DFT results

CCSD(T)//PBE0-D3(BJ) run on gas-phase reaction Ru(MeCp)(dmpd) + H2 → Ru(MeCp)H + Hdmpd, dmpd: 2,4-dimethylpentadienyl (remark: not checked against measurements) finished: 298 K reaction enthalpy = 293.3 kJ mol⁻¹
CCSD(T)//PBE0-D3(BJ) run on gas-phase reaction Rh(allyl)3 + H2 → Rh(allyl)2H + propene (remark: not checked against measurements) finished: 298 K reaction enthalpy = 22.3 kJ mol⁻¹
PBE0-D3(BJ)//ωB97X-D3(BJ) run on gas-phase protolysis Al(CH3CH(CH3)O)(CH3)2 + HCl → Al(CH3)2Cl + CH3CH(CH3)OH finished: ΔHr(T = 298 K) = -32.4 kJ mol⁻¹
PBE0-D3(BJ)//ωB97X-D3(BJ) run on ZrCl4 + H2O2 → Zr(OOH)Cl3 + HCl (gas-phase protonolysis) (remark: the same calculation in ωB97M-V missed its lab check on transition metals' reaction enthalpies) finished: ΔHr(T = 298 K) = 5.9 kJ mol⁻¹
r2SCAN-D4//PBE0-D3(BJ) run on gas-phase reaction GaCl2(StBu) → GaCl2(SH) + Me2C=CH2 (remark: not checked against measurements) finished: 298 K reaction enthalpy = 77.3 kJ mol⁻¹
r2SCAN-D4//ωB97X-D3(BJ) run on gas-phase reaction HCl + SiH(OSiH3)3 → H2 + SiCl(OSiH3)3, second reactant: a molecular model of a hydride; surface modeled: silica (remark: not checked against measurements) finished: ΔHr(T = 298 K) = -100.3 kJ mol⁻¹
ωB97M(2)//PBE0-D3(BJ) run on the gas-phase reaction Ge(dmap)2 + H2O → Ge(OH)(dmap) + Hdmap, dmap: 1-dimethylamino-2-propoxo (remark: not checked against measurements) finished: 298 K reaction enthalpy = 26.5 kJ mol⁻¹
r2SCAN-D4//ωB97X-D3(BJ) run on gas-phase protolysis Rh(Me-amd)(CO)2 + HCOOH → Rh(HCOO)(CO)2 + HMe-amd, HMe-amd: N,N'-dimethylacetamidine, Me-amd: N,N'-dimethylacetamidinate (remark: the same calculation in ωB97M-V missed its lab check on transition metals' reaction enthalpies) finished: ΔHr(T = 298 K) = 15.7 kJ mol⁻¹
CCSD(T)//ωB97X-D3(BJ) run on gas-phase abstraction pathway from SiH2Cl2 + OH to SiHCl2 + H2O finished: ΔHr(T = 298 K) = -108.4 kJ mol⁻¹
ωB97M-V//ωB97X-D3(BJ) run on the gas-phase protolysis MoCl5 + CH3OH → Mo(CH3O)Cl4 + HCl (remark: this method missed its lab check on transition metals' reaction enthalpies) finished: ΔHr(T = 298 K) = -48.6 kJ mol⁻¹, Gibbs free energy of the products relative to the reactants at 100 °C and 1 bar = -44.5 kJ mol⁻¹, Gibbs free energy of the products relative to the reactants at 200 °C and 1 bar = -43.1 kJ mol⁻¹, Gibbs free energy of the products relative to the reactants at 300 °C and 1 bar = -41.7 kJ mol⁻¹, Gibbs free energy of the products relative to the reactants at 400 °C and 1 bar = -40.4 kJ mol⁻¹
ωB97M-V//PBE0-D3(BJ) run on gas-phase reaction CH3N(CH3)CH2CH2NCH2 → HN(CH3)2 + CH2CHNCH2 (remark: not checked against measurements) finished: ΔHr(T = 298 K) = 65.6 kJ mol⁻¹
ωB97M(2)//PBE0-D3(BJ) run on gas-phase reaction HfCp2Cl2 + HF → HfCp2FCl + HCl finished: 298 K reaction enthalpy = -7.9 kJ mol⁻¹